Simulation summary

We ran r2SCAN+rVV10 on r2SCAN geometries on the recoil ejection of NH2 from the surface of NH<sub>2</sub>/NH-terminated amorphous Si<sub>3</sub>N<sub>4</sub> after structural rearrangement (entire NH<sub>2</sub> fragment knocked perpendicularly away from the surface, initially held by 1 N–Si bond with its N atom 0.75 Å lower than the highest atom, lateral cell area 1.16 nm², 0 K) (remark: not checked against measurements; a learned potential made the glass) and found that its E<sub>removal</sub> (neutral NH<sub>2</sub> to infinite separation, unrelaxed) is 5.05 eV.

We ran PBE0-D3(BJ)//ωB97X-D3(BJ) on the gas-phase dissociative electron attachment e⁻ + TaCl5(PH3) → TaCl4(PH3) + Cl⁻ (remark: not checked against measurements) and found that its thermochemical threshold E<sub>th</sub>(0 K) is 0.13 eV.

We ran a collision-limit estimate on CCSD(T)//PBE0-D3(BJ) on the gas-phase reaction [Ga(OtBu)]2 → 2 Ga(OtBu) (remark: not checked against measurements) and found that its log10 of the upper-bound first-order rate constant (s⁻¹) in the high-pressure limit at 200 °C is 7.1, its log10 of the upper-bound first-order rate constant (s⁻¹) in the high-pressure limit at 300 °C is 9.3 and its log10 of the upper-bound first-order rate constant (s⁻¹) in the high-pressure limit at 400 °C is 10.9.

We ran HSE06 on Sn<sub>2</sub>Nb (Fddd, #70) (relaxed using the r2SCAN functional, a the shortest axis and c the longest) and found that its ballistic-limit conductance per cross-sectional area, current crossing the (001) plane is 0.287 ×10¹⁵ S/m², its ballistic-limit conductance per cross-sectional area, current crossing the (100) plane is 0.342 ×10¹⁵ S/m², its ballistic-limit conductance per cross-sectional area, current crossing the (010) plane is 0.390 ×10¹⁵ S/m², its ballistic-limit conductance per cross-sectional area, current crossing the (110) plane is 0.364 ×10¹⁵ S/m², its ballistic-limit conductance per cross-sectional area, current crossing the (101) plane is 0.340 ×10¹⁵ S/m² and its ballistic-limit conductance per cross-sectional area, current crossing the (011) plane is 0.384 ×10¹⁵ S/m².

When the Cu interstitial in alpha-Al<sub>2</sub>O<sub>3</sub> is calculated with HSE06 (remark: this charge state isn't settled), the minimum Cu–O interatomic distance in charge state -2 is 2.02 Å.

When a pair made of N at the O position and N at the O position in c-In<sub>2</sub>O<sub>3</sub> (charge +3, spin 1/2, about C1 symmetry, nucleus: In with 5 O at 2.09 to 2.20 Å and 1 N at 2.45 Å, 2.45 Å from the atom with the most spin) is calculated with HSE06, the ¹¹⁵In nuclear quadrupole coupling constant is 252 MHz, the electric field gradient asymmetry parameter is 0.07, the spin density integrated over the atom's Voronoi cell is 0.023 electrons, the l = 0 projected spin population in the atom's PAW sphere is 0.003 electrons, the p-orbital spin population in the atom's PAW sphere is 0.012 electrons and the d contribution to the site's PAW-sphere spin magnetisation is 0.009 electrons.

We ran LDA on the polar Pca2₁ phase of ZrO<sub>2</sub> with 6.25 cat.% Sc and compensating vacancies on 1.56% of O sites (ε = -3% (biaxial), (001) film, Zr<sub>30</sub>Sc<sub>2</sub>O<sub>63</sub> SQS supercell, uniform P reversal, oxygen moving across the cation planes via a Pbcm structure) (remark: not checked against measurements) and found that its polarization switching barrier is 99.9 meV per formula unit, its energy offset of the reversed-polarization state from the starting state, without dopant migration is 1.4 meV per formula unit and its spontaneous polarization P<sub>s</sub> (half the switched charge along c) is 66.6 μC/cm2.

We ran LC-ωPBE-D3(BJ)/SMD//B3LYP-D4 on the aqueous cleavage of the Sc-O bond of ScF2(H2O)-OSc(OH)2(H2O) (a cluster model of Sc2O3) by HF with H3O⁺ (3 further explicit waters, etchant at 1 mol/L, its parts already together, an alternative to the lowest path found, a path on which the metal first binds the new group) (remark: this method missed its lab check; the metal has fewer neighbors than in many solids, so may react far more easily than its film; the metal may hold too few waters; ωB97M-V's barriers on metals are below measured ones; forms with a further bridge, which can be much lower, were left out) and found that its activation free energy at 25 °C (largest rise from the reactants or any earlier minimum) is 42.2 kJ/mol.

We ran PBE0-D3(BJ) on the gas-phase reaction Rh(CO)4 → Rh(CO)3 + CO (remark: not checked against measurements) and found that its ΔH<sub>diss</sub>(298 K) of the bond is 103.8 kJ/mol and its reaction entropy change at 298 K, 1 bar is 161 J/(mol K).

When gaseous PEt2 (name: diethylphosphorus) is calculated with binary-encounter-Bethe (BEB) theory on Hartree-Fock orbitals with an ωB97M-V threshold (remark: not checked against measurements), the electron-impact TICS at 8 eV is 0.0364 Å², the electron-impact TICS at 10 eV is 0.411 Å², the electron-impact TICS at 12 eV is 1.07 Å², the electron-impact TICS at 15 eV is 2.48 Å², the electron-impact TICS at 20 eV is 5.77 Å² and the electron-impact TICS at 30 eV is 10.5 Å².

We ran transition-state theory on r2SCAN+rVV10 on the reaction O-H* + HfCp2Me2 → O-Hf(C5H5)2Me* + CH4 (HfCp2Me2 = bis(cyclopentadienyl)dimethylhafnium) at a full inhibitor layer of aniline (bound by aniline + OH* → C6H6N* + H2O; 4.2 per nm²) on amorphous HfO<sub>2</sub> with 6.7 OH/nm² (at a gas pressure of 10 Pa, in a 1.19 nm² simulation cell) (remark: not checked against measurements; from a constrained structure, not a true saddle; one patch of a glass that a learned potential made; the final products' energy is unknown; with estimated vibrations) and found that its log10 of the site-normalised net rate (s⁻¹) at 150 °C, parallel reactions not considered is -65.2, its log10 of the site-normalised net rate (s⁻¹) at 250 °C, parallel reactions not considered is -53.2 and its log10 of the site-normalised net rate (s⁻¹) at 350 °C, parallel reactions not considered is -45.1.

When a Ge3≡Ge• dangling bond near the HfO<sub>2</sub>/Ge(001) interface (interface 2 (lower Ge(001) face in contact with HfO<sub>2</sub>), 0.6 Å into the Ge) is calculated with HSE06 (remark: one site in one model), the spin-only total magnetic moment of the supercell, charge state +1 is 0.00 Bohr magnetons, the minimum bond length at the Ge atom (Ge–Ge bond), charge state +1 is 2.395 Å and the IAO-based partial atomic charge on Ge at total charge +1 is 0.20 e.